compound; symmetry; case; functional; remark; result
Na2CuF4; P21/c; neutral O interstitial (O_i), 28-atom cell; GGA-PBEsol; -; largest spin moment on one atom 0.823 μB
ordered K0.2Na0.8Cl; Immm; neutral H interstitial (H_i), 30-atom cell; GGA-PBEsol; doubtful; largest spin moment on one atom 0.312 μB
Cs2NaFeF6; Fm-3m; -; LDA+U; -; largest spin moment on one atom 4.244 μB
K2MgNiF6; P4/mmm; -; r²SCAN; -; "largest spin moment on one atom 1.779 μB; energy of mixing from KNiF3 and KMgF3 in the Pm-3m structure -3.654 meV/atom"
GeCr2SiSe6; R3; sheet, 1 layer; r²SCAN; -; largest spin moment on one atom 3.203 μB
Li2MnF4; Cmmm; -; GGA-PBE; -; largest spin moment on one atom 4.919 μB
MnNiTi2O6; R3; -; GGA-PBE; -; largest spin moment on one atom 3.838 μB
NiP2O6; P-31m; (11-20) surface, 9.0 Å film; LDA+U; not the ground state; largest spin moment on one atom 1.734 μB